α-cristobalite SiO2(101) with 4.9 single silanols per nm², band of the Si-O stretch of OH bonded to Hf and Si (mixed with the torsion of OH bonded to Si; 2 modes per cell) at the reacting site after the step O-HfCl3* + H2O → O-HfCl2(OH)* + HCl (earlier: HfCl4 binds at O-H and loses Cl as HCl), 1.6 nm² cell; r2SCAN+rVV10 (remark: not checked against measurements; the product may have lower forms); integrated IR absorption intensity per cell, polarised along the surface normal: 43 km/mol
β-Si3N4(0001) with 6.0 OH and 6.0 NH per nm², band of the Si-O stretch of O bonded to Hf and Si (one mode per cell) at the reacting site after the step O-H* + Hf(NMe2)4 → O-Hf(NMe2)3* + HNMe2, 1.5 nm² cell; rev-vdW-DF2 (remark: not checked against measurements; the product may have lower forms); integrated IR absorption intensity per cell, polarised along the surface normal: 110 km/mol